1. Ga2Al2Te3Se3 [P1]: DFT-LDA (remark: doubtful: it includes the strain energy of another functional's geometry) energy of mixing ΔE_mix (reference states: GaAlTe3 and GaAlSe3, both in space group Cc) 20.34 meV per atom
2. Ga2Al2TeSe5 [P1]: sX-LDA (remark: doubtful: it includes the strain energy of another functional's geometry) energy of mixing ΔE_mix (reference states: GaAlTe3 and GaAlSe3, both in space group Cc) 11.17 meV per atom